DFT results

Formula & System & Method & Remark & Result \\
\hline
scission of surface-bound CCCCC into surface-bound CCCC and a carbon adatom on Rh(111) & - & optB88-vdW//rev-vdW-DF2 & the same calculation in rev-vdW-DF2 missed its lab check & activation energy from the adsorbed reactant 1.17 eV \\
amorphous gallium-zinc oxide (2:1 Ga:Zn) & Ga atom (bonded to 4 O; 3.38 Å from the defect) at an O vacancy (charge +2; the missing O was bonded to 2 Ga and 2 Zn; nearest metals Ga at 1.8 Å, Zn at 2.3 Å, Zn at 2.6 Å, Ga at 2.6 Å and Zn at 3.0 Å) & r²SCAN & such values missed their lab check; a learned potential made the glass; includes a lasting rearrangement of the glass & C_Q (e²qQ/h) of ⁷¹Ga -7.4 MHz; quadrupole asymmetry parameter η 0.85 \\